Calculated properties

r²SCAN+rVV10 run on short-circuited MIM structure (insulator: wurtzite AlN(0001), electrodes: MoSi2(110)), 8 cation planes thick, tetragonal MoSi2 strained to fit the film, abrupt single-domain model, polarized from bottom to top, with one N moved from the film's outermost layer into the electrode at the bottom interface, one per 75 Å², neutral cell (remark: not checked against measurements; an electrode reconstructed) finished: energy with that N displaced into the electrode, relative to leaving it in place = 3.60 eV, excess Bader electron count due to the defect, summed over the bottom electrode's own atoms = 0.04, electron donation from the defect to the top electrode (TE) atoms by Bader partitioning = 0.05, Bader charge of the moved N = -1.81 e, depth of the moved N past the electrode's first metal plane = 0.66 Å
PBEsol with a finer k-mesh on r²SCAN+rVV10 geometries run on wurtzite AlN(0001) thin-film capacitor with its top and bottom Mo(110) electrodes shorted together, 8 cation planes thick, bcc Mo strained to fit the film, abrupt single-domain model, polarized from bottom to top, with one N moved from the film's outermost layer into the electrode at the top interface, one per 42 Å², neutral cell (remark: not checked against measurements) finished: energy with that N displaced into the electrode, relative to leaving it in place = 2.26 eV